DFT results

According to r2SCAN meta-GGA, a (0 1 3)-oriented surface of orthorhombic HfNiSi (space group Pnma, #62) (spin-unpolarized) has a surface energy per unit area of 2.3 J m-2. At the r2SCAN meta-GGA level, the (211) surface of TiAu2 (space group I4/mmm) shows a surface energy per unit area of 1.6 J m-2. According to DFT (PBEsol), the (101) surface of Ca5YGe3 (space group Imm2) has a surface energy per unit area of 0.6 J m-2. At the r2SCAN meta-GGA level, the (151) surface of Zr5In7Ga5Sn3 (space group Cccm) shows a surface energy per unit area of 1.0 J m-2. According to r2SCAN+rVV10, a (1 0 -1)-oriented surface of monoclinic Cs4ZnSe3 (space group P21/m, #11) has a surface energy per unit area of 0.2 J m-2. At the r2SCAN meta-GGA level, the (311) surface of Co3SbTe2 (space group Cmcm) shows a surface energy per unit area of 0.6 J m-2. At the r2SCAN+rVV10 level, a (0 1 5)-oriented surface of orthorhombic RhPt2 (space group Immm, #71) shows a surface energy per unit area of 2.4 J m-2. At the r2SCAN meta-GGA level, the (10-12) surface of Zr16Si4C5N15 (space group P3m1) (remark: perhaps lowered by a distortion) shows a surface energy per unit area of 2.4 J m-2.